DFT results

Calculations on Ba1 Sb2 [#11] with r2SCAN+rVV10 yield a Ba 5d contribution to N(EF) in states per eV per Ba atom of 0.039, a Sb 5s contribution to N(EF) in states per eV per Sb atom of 0.010 and a Sb 5p contribution to N(EF) in states per eV per Sb atom of 0.076.